the reaction CH2NC* → CHNC* + H* on Mo(111) was studied in RPBE//rev-vdW-DF2, where its barrier height from the adsorbed reactant to the transition state equals 0.35 eV.
the reaction Ru(PhEt)(chd)* → Ru(chd)* + PhEt* on Ru(0001) precovered with 5.0 O per nm² (1.59 nm² cell, PhEt: ethylbenzene, chd: 1,3-cyclohexadiene) was studied in rev-vdW-DF2 (remark: this method missed its lab check on clean surfaces' barriers; DFT didn't follow the whole path; the saddle is mainly another motion than the bond's breaking), where its barrier height from the adsorbed reactant to the transition state equals 1.10 eV.